First-principles data

With GGA-PBEsol, we obtain for CoCu2Al in C2/m a magnetic moment of 0.13 μ_B/atom.
With r²SCAN, we obtain for Fe3Ni4 in Immm a magnetic moment of 1.64 μ_B/atom.
Calculations on AgCoCl3 in Cmc2_1 with GGA-PBEsol (remark: not the ground state) yield a magnetic moment of 0.60 μ_B/atom.
With GGA-PBEsol, we obtain for the Cs2RuCl6(110) surface in Fm-3m (14.3 Å film) a magnetic moment of 0.22 μ_B/atom.
Calculations on the KCrOsO6(11-20) surface in P312 (10.2 Å film) with DFT-LDA (remark: not the ground state) yield a magnetic moment of 0.15 μ_B/atom.
Calculations on Hf2CoCu in P4/mmm with MS-PBEl yield a magnetic moment of 0.15 μ_B/atom.
With vdW-DF2, we obtain for the (010) surface of Ni3Cu in C2/m (7.4 Å film) a magnetic moment of 0.40 μ_B/atom.
Calculations on Cu4MnTe4 in I-42m with HSE yield a magnetic moment of 0.40 μ_B/atom.
With HSE, we obtain for the (101) surface of AmOCl in P4/nmm (13.6 Å film) a magnetic moment of 2.00 μ_B/atom.
With LDA+U, we obtain for Cr2O3 in Immm (remark: not the ground state) a magnetic moment of 1.20 μ_B/atom.
With GGA-PBEsol, we obtain for the La2CrAl3(10-10) surface in P6_3/mmc (9.9 Å film) a magnetic moment of 0.47 μ_B/atom.
With DFT-LDA, we obtain for the FeCo3Ni8(10-10) surface in P-31m (7.4 Å film) a magnetic moment of 1.08 μ_B/atom.